According to ωB97M-V/SMD//B3LYP-D4, the aqueous cleavage of the Ti-N bond of Ti(OH)3-NHTi(OH)3 (a cluster model of the oxidised surface of a nitride of Ti) by NH2OH (by its O) (plus 3 explicit H2O, etchant conc. 1 M, route beginning with attachment of the incoming group to the metal) (remark: this method missed its lab check; no saddle was found, so a constrained structure stands in for it; includes the metal's uptake of water; the metal may hold too few waters; forms with a further bridge, which can be much lower, were left out) has a Gibbs energy of the second transition state relative to the separated reactants (Ti-N breaks, 25 °C) of -18.4 kJ/mol. At the ωB97M-V/C-PCM//B3LYP-D4 level, Si-Si bond scission by HF2⁻(aq) at the SiH2-SiH2 unit of cyclo-SiH2(SiH2)5 (a molecular model of a-Si) (3 extra explicit H2O, [etchant] = 1 M, associative pathway) (remark: this method missed its lab check; no saddle was found, so a constrained structure stands in for it) shows a Gibbs energy of the second transition state relative to the separated reactants (Si-Si breaks, 25 °C) of 89.8 kJ/mol. According to r2SCAN-D4/SMD//B3LYP-D4, the two-HF pathway for Si–N cleavage of the silicon nitride model cluster SiH(OH)2-NHSiH3 in water (1 M pre-complexed etchant, +3 explicit H2O, associative route) (remark: this method missed its lab check; in ωB97M-V/SMD it lies below a neighboring minimum, so is no barrier from that side) has a Gibbs energy of the second transition state relative to the separated reactants (Si-N breaks, 25 °C) of -15.2 kJ/mol. According to LC-ωPBE-D3(BJ)/SMD//B3LYP-D4, the aqueous cleavage of the Si-O bond of Si(OH)F2-OSiH3 (a cluster model of SiO2) by H3PO4 (4 further explicit waters, etchant at 1 mol/L, associative path) (remark: this method missed its lab check; in ωB97M-V/SMD it lies below a neighboring minimum, so is no barrier from that side) has a Gibbs energy of the second transition state relative to the separated reactants (H transfer, 25 °C) of 32.7 kJ/mol. At the ωB97M-V/C-PCM//B3LYP-D4 level, the cleavage of the Si–Si bond in the Si cluster model Si(OH)3-Si(SiH3)3 by aqueous F⁻ (3 extra explicit H2O, [etchant] = 1 M, associative pathway) (remark: this method missed its lab check; the vibrations don't confirm a saddle) shows a Gibbs energy of the second transition state relative to the separated reactants (Si-Si breaks, 25 °C) of 19.6 kJ/mol. At the r2SCAN-D4/SMD//B3LYP-D4 level, the aqueous cleavage of the Ti-O bond of Ti(OH)F2-OTi(OH)3 (a cluster model of TiO2) by HF (3 further explicit waters, etchant at 1 mol/L, a path on which the metal first binds the new group) (remark: this method missed its lab check; no saddle was found, so a constrained structure stands in for it; includes the metal's uptake of water; the metal may hold too few waters; forms with a further bridge, which can be much lower, were left out) shows a Gibbs energy of the second transition state relative to the separated reactants (Ti-O breaks, 25 °C) of 10.6 kJ/mol. At the r2SCAN-D4/SMD//B3LYP-D4 level, H3O⁺-mediated Si–O bond hydrolysis in Si(OH)F2–OSiH3 (SiO2 cluster model) in aqueous solution (4 extra explicit H2O, [etchant] = 1 M, associative pathway) (remark: this method missed its lab check; in ωB97M-V/SMD it lies below a neighboring minimum, so is no barrier from that side; probably too high, as the hydronium must stay beside the bond) shows a Gibbs energy of the second transition state relative to the separated reactants (H transfer, 25 °C) of 39.1 kJ/mol and a Gibbs energy of the third transition state relative to the separated reactants (H transfer, 25 °C) of 46.3 kJ/mol. At the LC-ωPBE-D3(BJ)/SMD//B3LYP-D4 level, aqueous-phase Si–O bond rupture by H2F3⁻ in a strained SiO2 model (Si(OH)2-O unit of the Si(OH)2O(SiH2O) ring) (3 extra explicit H2O, [etchant] = 1 M, associative pathway) (remark: this method missed its lab check; in ωB97M-V/SMD it lies below a neighboring minimum, so is no barrier from that side) shows a Gibbs energy of the second transition state relative to the separated reactants (Si-O breaks and H transfer, 25 °C) of -22.1 kJ/mol. At the LC-ωPBE-D3(BJ)/SMD//B3LYP-D4 level, the breaking of the Si-N bond by H2F3⁻(aq) in SiN_x modeled as the cluster Si(NH2)F2-N(SiH3)2 (3 extra explicit H2O, [etchant] = 1 M, associative pathway) (remark: this method missed its lab check; in ωB97M-V/SMD it lies below a neighboring minimum, so is no barrier from that side) shows a Gibbs energy of the second transition state relative to the separated reactants (2 H transfers, 25 °C) of -1.5 kJ/mol. According to LC-ωPBE-D3(BJ)/SMD//B3LYP-D4, V–O bond cleavage in VO(OH)2-OVO(OH)2 (a cluster model of V2O5) by HF together with H3O⁺ in aqueous solution (microsolvated by 3 additional H2O, c(preassociated etchant) = 1 mol/L, entering ligand first adds to the metal center) (remark: this method missed its lab check; no saddle was found, so a constrained structure stands in for it; a structure keeps a stray imaginary mode; includes the metal's uptake of water; the metal may hold too few waters; forms with a further bridge, which can be much lower, were left out) has a Gibbs energy of the second transition state relative to the separated reactants (V-O breaks, 25 °C) of 31.8 kJ/mol. According to r2SCAN-D4/SMD//B3LYP-D4, the wet-etch step in which H3PO4 in water breaks the Y-O bond of the Y2O3 cluster model YCl2(H2O)-OY(OH)2(H2O) (plus 3 explicit H2O, etchant conc. 1 M, route beginning with attachment of the incoming group to the metal) (remark: this method missed its lab check; includes the metal's uptake of water; the metal may hold too few waters; forms with a further bridge, which can be much lower, were left out) has a Gibbs energy of the second transition state relative to the separated reactants (Y-O forms, 25 °C) of -164.5 kJ/mol, a Gibbs energy of the second intermediate relative to the separated reactants (with the bond whole and a new group other than water on the metal, 25 °C) of -181.4 kJ/mol and a Gibbs energy of the third transition state relative to the separated reactants (H transfer, 25 °C) of -146.4 kJ/mol. At the LC-ωPBE-D3(BJ)/SMD//B3LYP-D4 level, the aqueous cleavage of the Si-Si bond of Si(OH)2-Si on an edge of a ten-atom cage cut from silicon and capped with H, as on a (100) face (a cluster model of silicon) by acid hydrolysis with H3O⁺ (3 additional explicit water molecules, 1 M etchant, direct pathway without adduct formation) (remark: this method missed its lab check; in ωB97M-V/SMD it lies below a neighboring minimum, so is no barrier from that side; probably too high, as the hydronium must stay beside the bond) shows a Gibbs energy of the second transition state relative to the separated reactants (2 H transfers, 25 °C) of 125.3 kJ/mol. At the PBE0-D3(BJ)/SMD//B3LYP-D4 level, the NH3-assisted Si-O hydrolysis step in aqueous etching of SiO2 (modeled by the Si(OSiH3)3-OH cluster) (3 extra explicit H2O, [etchant] = 1 M, associative pathway) (remark: this method missed its lab check; in ωB97M-V/SMD it lies below a neighboring minimum, so is no barrier from that side) shows a Gibbs energy of the second transition state relative to the separated reactants (H transfer, 25 °C) of 43.2 kJ/mol. At the LC-ωPBE-D3(BJ)/SMD//B3LYP-D4 level, the aqueous cleavage of the Si-N bond of SiF3-NHSiH3 (a cluster model of silicon nitride) by NH2O⁻ (3 further explicit waters, etchant at 1 mol/L, associative path) (remark: this method missed its lab check) shows a Gibbs energy of the second transition state relative to the separated reactants (Si-O forms, 25 °C) of -18.7 kJ/mol. According to ωB97M-V/C-PCM//B3LYP-D4, Si-H bond scission in Si(SiH3)2(OH)-H by OH⁻ and N(CH3)4⁺ in aqueous solution (model of silicon) (1 M pre-complexed etchant, +3 explicit H2O, associative route) (remark: this method missed its lab check; no saddle was found, so a constrained structure stands in for it) has a Gibbs energy of the second transition state relative to the separated reactants (Si-H breaks, 25 °C) of 24.2 kJ/mol. At the ωB97M-V/SMD//B3LYP-D4 level, the aqueous cleavage of the Si-N bond of Si(OH)3-NHSi(NH2)3 (a cluster model of silicon nitride) by HF2⁻ (3 further explicit waters, etchant at 1 mol/L, associative path) (remark: this method missed its lab check; the vibrations don't confirm a saddle) shows a Gibbs energy of the second transition state relative to the separated reactants (Si-N breaks, 25 °C) of 5.7 kJ/mol.